{"formula": "monoclinic Co1 La1 Na1 O6 W1", "sg": "P2₁", "case": "at T = 300 K", "xc": "r2SCAN+U", "50% thermal conductivity accumulation frequency [cm-1]": 51, "90% thermal conductivity accumulation frequency [cm-1]": 167}
{"formula": "monoclinic CaSeO₃ (calcium selenite)", "sg": "P2₁/c", "case": "at T = 600 K", "xc": "r²SCAN", "50% thermal conductivity accumulation frequency [cm-1]": 58, "90% thermal conductivity accumulation frequency [cm-1]": 199}
{"formula": "cubic Ba2 O6 Pt1 Zr1", "sg": "Fm3̄m", "case": "at T = 300 K", "xc": "r²SCAN", "50% thermal conductivity accumulation frequency [cm-1]": 70, "90% thermal conductivity accumulation frequency [cm-1]": 212}
{"formula": "rhombohedral Ga₂(SeO₄)₃ (gallium selenate)", "sg": "R3̄", "case": "at T = 300 K", "xc": "r²SCAN", "50% thermal conductivity accumulation frequency [cm-1]": 45, "90% thermal conductivity accumulation frequency [cm-1]": 174}
{"formula": "orthorhombic Al1 Cu1 S4 Ti1", "sg": "Imma", "case": "at T = 300 K", "xc": "r²SCAN", "50% thermal conductivity accumulation frequency [cm-1]": 46, "90% thermal conductivity accumulation frequency [cm-1]": 134}
{"formula": "monoclinic O4 Te1 Zn1", "sg": "P2/c", "case": "at T = 300 K", "xc": "r²SCAN", "50% thermal conductivity accumulation frequency [cm-1]": 71, "90% thermal conductivity accumulation frequency [cm-1]": 291}
{"formula": "monoclinic Cu1 Mg2 O8 V2", "sg": "P2₁/c", "case": "at T = 600 K", "xc": "r²SCAN", "50% thermal conductivity accumulation frequency [cm-1]": 69, "90% thermal conductivity accumulation frequency [cm-1]": 242}
{"formula": "orthorhombic MgO (magnesium oxide)", "sg": "Ibam", "case": "at T = 600 K", "xc": "r²SCAN", "50% thermal conductivity accumulation frequency [cm-1]": 121, "90% thermal conductivity accumulation frequency [cm-1]": 302}